tetragonal EuCrO₂ [P4/mmm, tetragonal] | DFT-HSE06 | calculated band gap 0.09 eV
orthorhombic LuWN₃ [Pna2₁, orthorhombic] | DFT-HSE06 | calculated band gap 2.22 eV